DFT results

At the r²SCAN+rVV10 level, diamond(111), with one H on each top C atom, after adsorbing 1.1 HF per nm² (surface area of 0.88 nm² per cell) (remark: a rebuilt layer, which a real surface needn't reach; this coverage is unstable against its neighbours, or a lower structure was missed) shows a mean Bader charge of added H bonded to 1 C of -0.03 e and a d_H-C (avg.), added H bound to 1 C of 1.044 Å.
According to r²SCAN+rVV10, fluorinated monoclinic ZrO2(001), with 7.5 bridging F per nm², after replacing 2.8 O per nm² by 2 F each (1.07 nm² cell) (remark: a rebuilt layer, which a real surface needn't reach) has a mean Bader charge of added F bonded to 1 Zr of -0.66 e and a d_F-Zr (avg.), added F bound to 1 Zr of 1.896 Å.
At the r²SCAN+rVV10 level, hydroxylated α-Al2O3(1-102), with 4.1 terminal OH and 4.1 bridging OH per nm², after adsorbing 0.8 HCl per nm² (surface area of 1.22 nm² per cell) (remark: the starting surface has a lower form) shows a mean Bader charge of added Cl bonded to 1 Al of -0.81 e and a d_Cl-Al (avg.), added Cl bound to 1 Al of 2.287 Å.
According to r²SCAN+rVV10, hydroxylated MgO(111), with 13.1 bridging OH per nm², after replacing 13.1 OH per nm² by Cl (0.92 nm² cell) (remark: a rebuilt layer, which a real surface needn't reach) has a mean Bader charge of added Cl bonded to 2 Mg of -0.86 e and a d_Cl-Mg (avg.), added Cl bound to 2 Mg of 2.389 Å.